Simulation summary

Compound	System	Method	Remark	ΔΦ_ads [eV]	Maximum harmonic vibrational wavenumber of the adsorbate [cm^-1]
Cu(dmap)2 adsorbed on Al-terminated θ-CuAl2(001) precovered with 16.4 H per nm²	1.83 nm² cell, dmap: 1-dimethylamino-2-propoxide	rev-vdW-DF2	the surface itself rearranges; a bond is so stretched that an adsorbate may be little more than its pieces; the layer rearranges into a higher form than its reference, and a lower one may exist; an adsorbed state may be short-lived; it may split as it lands; may include a further rebuilding of the surface	-2.02	3080